DFT results

- oxidative addition CoH(PF₃)₃(g) + SiH₂Cl₂(g) → CoH₂(SiHCl₂)(PF₃)₃(g): PW6B95-D3(BJ)//ωB97X-D3(BJ) (remark: the same calculation in ωB97M-V missed its lab check on transition metals' reaction enthalpies) Δ_rH(298 K) -120.2 kJ/mol
- gas-phase protonolysis Al(CH₃CH(CH₃)O)(CH₃)₂ + HBr → Al(CH₃CH(CH₃)O)(CH₃)Br + CH₄: PBE0-D3(BJ)//ωB97X-D3(BJ) Δ_rH(298 K) -168.1 kJ/mol
- gas-phase protonolysis Al(CH₃CH(CH₃)O)(CH₃)₂ + N₂H₄ → Al(CH₃CH(CH₃)O)(NH₂NH)(CH₃) + CH₄: PBE0-D3(BJ)//ωB97X-D3(BJ) Δ_rH(298 K) -90.2 kJ/mol
- gas-phase protolysis Pt(MeCp)(CH3)(NH2)2 + NH3 → Pt(MeCp)(NH2)3 + CH4: r2SCAN-D4//ωB97X-D3(BJ) (remark: the same calculation in ωB97M-V missed its lab check on transition metals' reaction enthalpies; a ground state's spin is unsure) Δ_rH(298 K) 24.4 kJ/mol
- gas-phase reaction Zn(C2H5)2 → Zn(C2H5) + C2H5: r2SCAN-D4//PBE0-D3(BJ) (remark: not checked against measurements) Δ_rH(298 K) 250.3 kJ/mol
- the gas-phase oxidative addition Cu(hfac) + HI → CuH(hfac)I, hfac: hexafluoroacetylacetonate: ωB97M-V//ωB97X-D3(BJ) (remark: this method missed its lab check on transition metals' reaction enthalpies; a species has a lower, rearranged form; a species is a high-lying triplet, not what would really form) Δ_rH(298 K) 129.0 kJ/mol, Gibbs free energy of reaction at 100 °C and 1 bar 172.4 kJ/mol, Gibbs free energy of reaction at 200 °C and 1 bar 184.9 kJ/mol, Gibbs free energy of reaction at 300 °C and 1 bar 197.4 kJ/mol, Gibbs free energy of reaction at 400 °C and 1 bar 209.9 kJ/mol
- abstraction Ti(CH₃)Cl₃(g) + Cl(g) → Ti(CH₂)Cl₃(g) + HCl(g): ωB97M-V//ωB97X-D3(BJ) (remark: this method missed its lab check on transition metals' reaction enthalpies) Δ_rH(298 K) -15.8 kJ/mol, Gibbs free energy of reaction at 100 °C and 1 bar -33.6 kJ/mol, Gibbs free energy of reaction at 200 °C and 1 bar -38.0 kJ/mol, Gibbs free energy of reaction at 300 °C and 1 bar -42.5 kJ/mol, Gibbs free energy of reaction at 400 °C and 1 bar -46.8 kJ/mol
- homogeneous gas-phase silylation step SiBr₄ + SiHCl₃ → SiBr₃SiCl₃ + HBr: PW6B95-D3(BJ)//ωB97X-D3(BJ) (remark: not checked against measurements) Δ_rH(298 K) 72.8 kJ/mol
- gas-phase reaction Nb(CH₃O)₂Cl₃ + CH₃OH → Nb(CH₃O)₃Cl₂ + HCl: ωB97M-V//ωB97X-D3(BJ) (remark: this method missed its lab check on transition metals' reaction enthalpies) Δ_rH(298 K) -11.4 kJ/mol, Gibbs free energy of reaction at 100 °C and 1 bar -5.8 kJ/mol, Gibbs free energy of reaction at 200 °C and 1 bar -4.0 kJ/mol, Gibbs free energy of reaction at 300 °C and 1 bar -2.3 kJ/mol, Gibbs free energy of reaction at 400 °C and 1 bar -0.7 kJ/mol
- gas-phase protolysis Ta((CH3)3CN)(N(CH3)2)3 + CH3OH → Ta((CH3)3CN)(N(CH3)2)2(CH3O) + HN(CH3)2: PW6B95-D3(BJ)//ωB97X-D3(BJ) (remark: the same calculation in ωB97M-V missed its lab check on transition metals' reaction enthalpies) Δ_rH(298 K) -57.1 kJ/mol
- gas-phase reaction RuCl₄ + HCOOH → Ru(HCOO)Cl₃ + HCl: PW6B95-D3(BJ)//ωB97X-D3(BJ) (ωB97X-V for some structures) (remark: the same calculation in ωB97M-V missed its lab check on transition metals' reaction enthalpies; a ground state's spin is unsure) Δ_rH(298 K) 22.7 kJ/mol
- gas-phase reaction In(CH₃O)₂F + CH₃OH → In(CH₃O)₃ + HF: PW6B95-D3(BJ)//ωB97X-D3(BJ) Δ_rH(298 K) 38.6 kJ/mol